Ru (P6₃/mmc), interstitial oxygen atom paired with a substitutional phosphorus atom on the ruthenium site, supercell, N_sites = 96 / r2SCAN (remark: not checked against measurements) / binding energy (of the most stable configuration found, positive if they attract) 1.391 eV